[r2SCAN] Ag7Hg2Cl11 (C2/m): mass per unit volume = 5.24 g cm⁻³, E_coh = 2.42 eV/atom
[r2SCAN] Th3C4N2 (C2/m): mass per unit volume = 8.81 g cm⁻³, E_compound − E_competing phases = 83 meV atom⁻¹, E_coh = 7.26 eV/atom, density of states at the Fermi level = 0.17 per eV per atom
[PBE] K3MnS4 (Fmm2): mass per unit volume = 2.17 g cm⁻³, E_compound − E_competing phases = 17 meV atom⁻¹, E_coh = 3.26 eV/atom
[PBE] CsBa2Ta3O8S2 (P4/mmm): mass per unit volume = 6.64 g cm⁻³, E_compound − E_competing phases = 80 meV atom⁻¹, E_coh = 6.33 eV/atom
[r2SCAN] MgZn2N2 (P-3m1): mass per unit volume = 5.60 g cm⁻³, E_coh = 3.17 eV/atom
[r2SCAN] LiAlSi (F-43m): mass per unit volume = 1.99 g cm⁻³, E_compound − E_competing phases = -115 meV atom⁻¹, E_coh = 3.53 eV/atom
[r2SCAN] rock-salt CsH (Fm-3m): mass per unit volume = 3.43 g cm⁻³, E_compound − E_competing phases = -260 meV atom⁻¹, E_coh = 1.77 eV/atom [experimental value: density = 3.42 g/cm³ (cubic, 298 K), cohesive energy = 82 kcal/mol]
[r2SCAN] Zr3N4 (Pnma): mass per unit volume = 6.30 g cm⁻³, E_compound − E_competing phases = -28 meV atom⁻¹, E_coh = 6.98 eV/atom [experimental value: Zr3N4 (phase not stated): density = 5.9 g/cm³]
[r2SCAN+rVV10] Rb3PbSc2O4 (P1): mass per unit volume = 3.99 g cm⁻³, E_compound − E_competing phases = 98 meV atom⁻¹, E_coh = 4.92 eV/atom
[r2SCAN+U] Mn2CrNbO6 (R3): mass per unit volume = 5.20 g cm⁻³
[PBE] AlHfTaO6 (P-31c): mass per unit volume = 8.12 g cm⁻³, E_coh = 7.06 eV/atom
[r2SCAN] Ba3SiO5 (I4/mcm): mass per unit volume = 5.75 g cm⁻³, E_compound − E_competing phases = -5 meV atom⁻¹, E_coh = 5.93 eV/atom